Calculated properties

- amorphous InGaZnO4 (cooled at 3 K/ps), O atom (bonded to 1 In and 2 Ga; to 2 In and 2 Ga without the defect; 3.16 Å from the defect) at an O vacancy holding two H (charge 0; as two H on metals; the missing O was bonded to 3 Ga; nearest metals Ga at 1.6 Å, Ga at 2.1 Å, Ga at 2.8 Å, Ga at 2.9 Å and Zn at 3.3 Å): LAK on r²SCAN geometries (remark: such values missed their lab check; a learned potential made the glass; includes a lasting rearrangement of the glass) ¹⁷O QCC (C_Q) 3.38 MHz